{"formula": "V4Ga2N", "sg": "No. 141", "xc": "r2SCAN", "largest atomic moment [μB]": 0.91, "magnetisation [T]": 0.32, "size of the spin polarisation at Fermi level [%]": 15, "lead of parallel spins over the best other order [meV per magnetic atom]": -22}
{"formula": "Al2Te2Se", "sg": "Cc", "case": "temperature: 600, carriers: electrons, doping: 19", "xc": "r2SCAN", "mobility of electrons at 600 K by AMSET along the second-best axis [cm²/(V s)]": 12, "share of polar phonons in the pure crystal's scattering of electrons at 600 K [%]": 88, "rate at which polar phonons scatter electrons in the pure crystal at 600 K [per ps]": 158.3, "mobility with 10¹⁹ electrons per cm³ at 600 K by AMSET [cm²/(V s)]": 12, "conductivity with 10¹⁹ electrons per cm³ at 600 K by AMSET [S/cm]": 20, "peak power factor with electrons at 600 K by AMSET along the best axis [μW/(cm K²)]": 39.8}
{"formula": "TlBH4", "sg": "No. 216", "xc": "r²SCAN0", "electronic permittivity": 3.29, "lowest optical vibration at Γ [cm⁻¹]": 115, "highest vibration at Γ, with the longitudinal shift [cm⁻¹]": 2384}
{"formula": "C14 TiCr2", "xc": "r2SCAN", "formation energy [eV per atom]": 0.1}
{"formula": "Rb2W2O7", "sg": "P21/c", "xc": "r²SCANh", "volume [Å³ per atom]": 15}
{"formula": "half-Heusler TiPdSn", "xc": "Boltzmann equation in r²SCAN", "ratio of the best direction's lattice thermal conductivity to the worst's at 300 K by the Boltzmann equation in r2SCAN": 1.00, "lattice thermal conductivity in its worst direction at 300 K by the Boltzmann equation in r2SCAN [W/(m K)]": 14.55, "mean width of the phonons, as a share of their frequency, in r2SCAN at 300 K [%]": 0.6, "mean lattice thermal conductivity at 300 K by the Boltzmann equation in r2SCAN [W/(m K)]": 14.55}
{"formula": "Cu2InAlSe4", "sg": "I-4", "xc": "r2SCAN", "shear modulus [GPa]": 27, "Young's modulus [GPa]": 71}
{"formula": "Al2VO5", "sg": "No. 63", "xc": "r²SCAN+U", "lowest optical vibration at Γ [cm⁻¹]": -149}
{"formula": "sulvanite-type Cu3VSe4", "xc": "r2SCAN", "bulk modulus [GPa]": 40}
{"formula": "CuHgSe2", "sg": "No. 14", "xc": "r2SCAN", "volume [Å³ per atom]": 22}
{"formula": "TaRh4Ga3", "sg": "No. 139", "xc": "r2SCAN", "density [g/cm³]": 11.69, "energy above competing phases [meV/atom]": 54, "cohesive energy [eV/atom]": 5.42, "states at Fermi level [per eV per atom]": 0.71}
{"formula": "Sc2PdAl", "sg": "No. 225", "xc": "r2SCAN", "root-mean-square Fermi velocity [10⁵ m/s]": 5.54, "plasma frequency along a [eV]": 5.01, "plasma frequency along b [eV]": 5.01, "plasma frequency along c [eV]": 5.01}
{"formula": "Hf4Se", "sg": "No. 122", "xc": "r2SCAN", "bulk modulus [GPa]": 121}
{"formula": "Na2Sn2Se5", "sg": "No. 61", "xc": "r2SCAN", "density [g/cm³]": 4.33, "energy above competing phases [meV/atom]": 16, "cohesive energy [eV/atom]": 3.12}
{"formula": "MgZn2As2", "sg": "No. 164", "xc": "HSE06", "formation energy [eV per atom]": -0.4}
{"formula": "K2NiF4-type Ca2SiO4", "xc": "HSE06", "lattice thermal conductivity in its best direction at 300 K by the Boltzmann equation in HSE06 [W/(m K)]": 16.85}